DFT results

Compound; Symmetry; Method; Result
BaPbAl4O2(BO3)4; P-1; r2SCAN; formation energy with respect to competing phases 63 meV atom⁻¹
BaBiBO6Te; R3; r2SCAN; "crystal density 6.01 g/cc; crystal binding energy relative to isolated atoms 4.91 eV atom⁻¹"